r2SCAN+rVV10 with HSE06 band edges run on Ag(111) in contact with ZrO2-terminated cubic perovskite-type BaZrO3(001) finished: Schottky barrier to the conduction band = 1.80 eV
r2SCAN+rVV10 with HSE06 band edges run on orthorhombic NiGe(001) on top of monoclinic ScTaO4(010) (remark: this method failed a lab check: a barrier's change between two metals on one substrate) finished: Schottky barrier to the conduction band = 1.29 eV, Schottky barrier to the valence band = 4.50 eV
r2SCAN+rVV10 with HSE06 band edges run on rhombohedral LiPb(11-20) on top of hexagonal SrIn2P2(10-10), lattice match 4 (remark: this method failed a lab check: a barrier's change between two metals on one substrate) finished: Schottky barrier to the conduction band = 1.30 eV, Schottky barrier to the valence band = -0.293 eV
r2SCAN+rVV10 with HSE06 band edges run on monolayer GaS on IrO2(110) (remark: this method failed a lab check: a barrier's change between two contacts, against spectra) finished: Schottky barrier to the conduction band = 2.10 eV, Schottky barrier to the valence band = 1.17 eV
r2SCAN with HSE06 band edges run on interface between Li and InGaP2(001) (remark: this method failed a lab check: a barrier's change between two contacts on one III–V crystal; this method failed a lab check: a barrier's change between two nitrides or other such compounds on Si or Ge) finished: Schottky barrier to the conduction band = 0.0758 eV, Schottky barrier to the valence band = 1.66 eV
r2SCAN+rVV10 with HSE06 band edges run on B1 LaBi(100) on top of orthorhombic BaCl2(100) (remark: this method failed a lab check: a barrier's change between two metals on one substrate) finished: Schottky barrier to the conduction band = 1.86 eV, Schottky barrier to the valence band = 4.39 eV
r2SCAN with HSE06 band edges run on interface between CoSi2 and SiGe(001) finished: Schottky barrier to the conduction band = 0.717 eV, Schottky barrier to the valence band = 0.317 eV
r2SCAN+rVV10 with HSE06 band edges run on R-3m PtCoO2(0001) on R-3 MgTiO3(0001), fit 3 (remark: this method failed a lab check: a barrier's change between two metals on one substrate) finished: Schottky barrier to the conduction band = 0.560 eV, Schottky barrier to the valence band = 4.71 eV